{"formula": "Cu3 S2 Se2 V1", "sg": "Cmm2", "xc": "r2SCAN", "formation energy [eV/atom]": -0.65}
{"formula": "Mg2Ni3P", "sg": "R-3m", "xc": "r2SCAN+rVV10", "formation energy [eV/atom]": -0.48}
{"formula": "Al17As15S48", "sg": "Cm", "case": "no spin", "xc": "optB86b-vdW", "formation energy [eV/atom]": -0.65}
{"formula": "Ag3 Sb2 Sr1", "sg": "C2/m", "xc": "r2SCAN", "formation energy [eV/atom]": -0.41}
{"formula": "Hg2SeS", "sg": "P3m1", "xc": "r2SCAN+rVV10", "formation energy [eV/atom]": -0.20}
{"formula": "BiSbO4", "sg": "Pnna", "xc": "HSE06", "formation energy [eV/atom]": -1.34}
{"formula": "Er3Zn7Ga4", "sg": "C2/m", "xc": "r2SCAN", "formation energy [eV/atom]": -0.48}
{"formula": "Ga24GeSi5O48", "sg": "P2/m", "xc": "r2SCANh", "formation energy [eV/atom]": -2.23}